Simulation summary

Ni$_{2}$SbTe (space group P$\bar{6}$m2) | DFT (r2SCAN) | avg. Bader vol. (Ni): 12.5 Å³ | avg. Bader vol. (Sb): 21.8 Å³ | avg. Bader vol. (Te): 24.0 Å³
K$_{2}$Cd$_{3}$Br$_{8}$ (space group C2/m) | r2SCAN+rVV10 | avg. Bader vol. (K): 21.7 Å³ | avg. Bader vol. (Cd): 17.1 Å³ | avg. Bader vol. (Br): 38.6 Å³
Cu$_{2}$(PO$_{4}$)F (space group C2/c) | DFT (r2SCAN) | avg. Bader vol. (Cu): 9.5 Å³ | avg. Bader vol. (P): 2.7 Å³ | avg. Bader vol. (O): 13.1 Å³ | avg. Bader vol. (F): 12.0 Å³
C6H4N2Se (space group P21/c) | r2SCAN+rVV10 | avg. Bader vol. (C): 10.6 Å³ | avg. Bader vol. (H): 6.2 Å³ | avg. Bader vol. (N): 18.5 Å³ | avg. Bader vol. (Se): 26.7 Å³
La$_{4}$Al$_{6}$O$_{15}$ (space group C2/c) | DFT (r2SCAN) | avg. Bader vol. (La): 19.1 Å³ | avg. Bader vol. (Al): 3.5 Å³ | avg. Bader vol. (O): 16.0 Å³
Ba$_{2}$ThO$_{4}$ (space group Pbam) | DFT (r2SCAN) | avg. Bader vol. (Ba): 24.6 Å³ | avg. Bader vol. (Th): 19.0 Å³ | avg. Bader vol. (O): 16.8 Å³
MgRuB$_{4}$ (space group Pbam) | DFT (r2SCAN) | avg. Bader vol. (Mg): 5.2 Å³ | avg. Bader vol. (Ru): 14.3 Å³ | avg. Bader vol. (B): 9.2 Å³
Sr$_{2}$Pt$_{4}$Al$_{3}$Si (space group P$\bar{4}$m2) | DFT (r2SCAN) | avg. Bader vol. (Sr): 17.4 Å³ | avg. Bader vol. (Pt): 30.4 Å³ | avg. Bader vol. (Al): 7.4 Å³ | avg. Bader vol. (Si): 15.0 Å³
antiperovskite MgCo$_{3}$C (space group Pm$\bar{3}$m) | DFT (r2SCAN) | avg. Bader vol. (Mg): 5.1 Å³ | avg. Bader vol. (Co): 13.3 Å³ | avg. Bader vol. (C): 8.5 Å³
Ca$_{2}$Cu$_{7}$Al (space group P$\bar{4}$m2) | DFT (r2SCAN) | avg. Bader vol. (Ca): 13.5 Å³ | avg. Bader vol. (Cu): 17.9 Å³ | avg. Bader vol. (Al): 11.4 Å³
Sr$_{4}$Pt$_{2}$Ag (space group R$\bar{3}$m) | DFT (r2SCAN) | avg. Bader vol. (Sr): 21.3 Å³ | avg. Bader vol. (Pt): 44.7 Å³ | avg. Bader vol. (Ag): 29.9 Å³
beta-VO(PO4) (space group Pnma) | DFT (r2SCAN) | avg. Bader vol. (V): 6.6 Å³ | avg. Bader vol. (P): 2.7 Å³ | avg. Bader vol. (O): 14.8 Å³
hexagonal Y(OH)$_{3}$ (space group P6$_{3}$/m) | DFT (r2SCAN) | avg. Bader vol. (Y): 11.8 Å³ | avg. Bader vol. (O): 13.4 Å³ | avg. Bader vol. (H): 2.8 Å³
TaPd$_{2}$Cu$_{2}$ (space group C2/m) | DFT (r2SCAN) | avg. Bader vol. (Ta): 13.2 Å³ | avg. Bader vol. (Pd): 16.3 Å³ | avg. Bader vol. (Cu): 12.1 Å³
Au$_{4}$InGaBi$_{2}$ (space group P2/m) | DFT (r2SCAN) | avg. Bader vol. (Au): 24.8 Å³ | avg. Bader vol. (In): 18.3 Å³ | avg. Bader vol. (Ga): 14.4 Å³ | avg. Bader vol. (Bi): 25.4 Å³
Sc2RuAl4Ge2 (space group I4/mmm) | DFT (r2SCAN) | avg. Bader vol. (Sc): 12.2 Å³ | avg. Bader vol. (Ru): 37.8 Å³ | avg. Bader vol. (Al): 8.6 Å³ | avg. Bader vol. (Ge): 31.3 Å³